Simulation summary

Compound, Theory, Result
P monomer on Ru(0001), r²SCAN+rVV10, "adatom–Ru bond length (shortest) at the most stable site 2.28 Å; height h at the preferred adsorption site, above the top atom of the clean surface 1.61 Å; Bader charge at the lowest-energy site -0.17 e; magnitude of the adatom's Hirshfeld magnetic moment (spin only) at the lowest-energy site 0.00 μ_B; E_hcp − E_fcc -0.310 eV"
one adsorbed Y atom on the bare (110) surface of RuAl, rev-vdW-DF2, "adatom–Ru bond length (shortest) at the most stable site 2.59 Å; height h at the preferred adsorption site, above the top atom of the clean surface 2.10 Å; Bader charge at the lowest-energy site 1.17 e; magnitude of the adatom's Hirshfeld magnetic moment (spin only) at the lowest-energy site 0.00 μ_B"